Computed values

YScV2O8 (space group I-4, no. 82) | HSE (remark: doubtful: it includes the strain energy of another functional's geometry) | formation energy referenced to the I41/a phases of ScVO4 and YVO4 12.96 meV per atom